According to r2SCAN+rVV10, amorphous Si$_{0.36}$C$_{0.64}$:H (11 at.% H, ρ = 2.362 g/cm³) (remark: a learned potential made the glass) has a system pressure of -1.8 GPa. According to r2SCAN+rVV10, amorphous SiB$_{0.326}$C$_{0.239}$N$_{0.609}$ (ρ = 2.865 g/cm³) (remark: a learned potential made the glass) has a system pressure of 2.5 GPa. At the r2SCAN+rVV10 level, amorphous Si$_{0.091}$B$_{0.909}$:H (34 at.% H, ρ = 1.976 g/cm³) (remark: a learned potential made the glass) shows a system pressure of 7.8 GPa. At the r2SCAN+rVV10 level, amorphous C51H31Si18 at 1.798 g/cm³ (remark: a learned potential made the glass) shows a system pressure of 0.2 GPa. At the r2SCAN+rVV10 level, amorphous Si$_{0.514}$N$_{0.486}$:H (30 at.% H, ρ = 2.530 g/cm³) (remark: a learned potential made the glass) shows a system pressure of 4.2 GPa. At the r2SCAN+rVV10 level, amorphous C81H19 at 2.206 g/cm³ (remark: a learned potential made the glass) shows a system pressure of 7.3 GPa. At the r2SCAN+rVV10 level, amorphous Si60H40 at 2.170 g/cm³ (remark: a learned potential made the glass) shows a system pressure of 7.0 GPa. According to r2SCAN+rVV10, amorphous C-B-N (30 at.% B and 14 at.% N, balance C, ρ = 2.801 g/cm³) (remark: a learned potential made the glass) has a system pressure of 8.3 GPa. According to r2SCAN+rVV10, amorphous Si58N42 at 2.467 g/cm³ (remark: a learned potential made the glass) has a system pressure of -4.6 GPa. At the r2SCAN+rVV10 level, amorphous Si$_{0.639}$N$_{0.361}$:H (17 at.% H, ρ = 2.178 g/cm³) (remark: a learned potential made the glass) shows a system pressure of -1.8 GPa. At the r2SCAN+rVV10 level, amorphous Si$_{0.296}$C$_{0.568}$N$_{0.136}$:H (19 at.% H, ρ = 2.777 g/cm³) (remark: a learned potential made the glass) shows a system pressure of 9.6 GPa. At the r2SCAN+rVV10 level, amorphous Si68H32 at 1.842 g/cm³ (remark: a learned potential made the glass; the alloy has partly unmixed) shows a system pressure of 0.4 GPa. At the r2SCAN+rVV10 level, amorphous C58H37Si5 at 2.459 g/cm³ (remark: a learned potential made the glass; the glass is under strong stress) shows a system pressure of 19.3 GPa. According to r2SCAN+rVV10, amorphous Si$_{0.848}$C$_{0.152}$:H (34 at.% H, ρ = 2.097 g/cm³) (remark: a learned potential made the glass; the alloy has partly unmixed) has a system pressure of 3.1 GPa. At the r2SCAN+rVV10 level, amorphous B$_{3}$C$_{2}$ (ρ = 1.830 g/cm³) (remark: a learned potential made the glass) shows a system pressure of -6.7 GPa. According to r2SCAN+rVV10, amorphous C58H28Si14 at 1.901 g/cm³ (remark: a learned potential made the glass) has a system pressure of -0.4 GPa.